## SrAgF4 (strontium silver fluoride) in #140
PET-MAD-S 1.6 (machine-learned potential) results
remark: without LO-TO splitting
ω_max(Γ): 429 cm^-1